Simulation summary

Crystal  Symmetry  Functional  Result
Na2MgPdH6  P4/mmm  r²SCAN  Pd-4d N(E_F) per eV per Pd atom 0.24; H-1s N(E_F) per eV per H atom 0.061
Zr2N  R-3m  r²SCAN  Zr-4d N(E_F) per eV per Zr atom 0.45; N-2p N(E_F) per eV per N atom 0.065
Ca2Ag3Zn  Cm  r²SCAN  Ca-3d N(E_F) per eV per Ca atom 0.43; Ag-4d N(E_F) per eV per Ag atom 0.029; Zn-3d N(E_F) per eV per Zn atom 0.005
Ta3Al2Si4  C2  r²SCAN  Ta-5d N(E_F) per eV per Ta atom 0.31; Al-3p N(E_F) per eV per Al atom 0.069; Si-3p N(E_F) per eV per Si atom 0.059